DFT results

Ni$_{2}$Cd$_{3}$ (P$\bar{3}$m1) (in the unit cell of Pd$_{2}$Cd$_{3}$) was studied in HSE03, where its electronic DOS in a window of about ±0.2 eV centered on the Fermi energy equals 0.440 states/eV per atom. CaYAgIn (F$\bar{4}$3m) was studied in vdW-DF-C09, where its electronic DOS in a window of about ±0.2 eV centered on the Fermi energy equals 0.547 states/eV per atom and its mean Fermi speed equals 5.259 10⁵ m/s. ZnPtSn (F$\bar{4}$3m) (in the unit cell of MgPtSn) was studied in DFT-PBEsol, where its electronic DOS in a window of about ±0.2 eV centered on the Fermi energy equals 0.410 states/eV per atom, its mean Fermi speed equals 10.16 10⁵ m/s, its intraband plasma frequency ω$_{p}$ (isotropic average) equals 7.444 eV and its product of resistivity and electron mean free path, averaged over directions equals 9.339 10⁻¹⁶ Ω m². TiPtS$_{2}$Te$_{2}$ (P3m1) (in the unit cell of SnPtS$_{2}$Te$_{2}$) was studied in r2SCAN+SOC, where its electronic DOS in a window of about ±0.2 eV centered on the Fermi energy equals 0.737 states/eV per atom. TiRu5Si4 (P4/mmm) was studied in DFT-HSE06, where its electronic DOS in a window of about ±0.2 eV centered on the Fermi energy equals 0.087 states/eV per atom, its Hill-averaged shear modulus G$_{H}$ equals 112.6 GPa, its polycrystalline Young's modulus (Hill) equals 298.0 GPa, its elastic stiffness constant C$_{11}$ equals 542.0 GPa, its elastic stiffness constant C$_{12}$ equals 145.2 GPa and its elastic stiffness constant C$_{13}$ equals 146.8 GPa. Within MS2, MoSi2-type Cr$_{2}$Al ((110) in-plane biaxial strain of -0.8%) is found to have an electronic DOS in a window of about ±0.2 eV centered on the Fermi energy of 0.705 states/eV per atom, a mean Fermi speed of 3.308 10⁵ m/s, an energy difference ΔE with respect to the unstrained lattice of 2.096 meV atom⁻¹ and a mean in-plane stress σ$_{∥}$ (positive = tensile) of -3.360 GPa. Within HISS+SOC, LaAu2Zn2 (I4/mmm) (+1.5% uniaxial strain along [001]) is found to have an electronic DOS in a window of about ±0.2 eV centered on the Fermi energy of 0.463 states/eV per atom, an energy difference ΔE with respect to the unstrained lattice of 0.825 meV atom⁻¹ and a longitudinal stress in uniaxial tension (+) or compression (−) of 0.823 GPa. Pd$_{3}$Cu$_{5}$ (Cmmm) (+2.4% axial strain along [001] at fixed cross-section) was studied in DFT-r2SCAN, where its electronic DOS in a window of about ±0.2 eV centered on the Fermi energy equals 0.381 states/eV per atom, its energy difference ΔE with respect to the unstrained lattice equals 4.867 meV atom⁻¹ and its longitudinal stress in uniaxial tension (+) or compression (−) equals 4.943 GPa.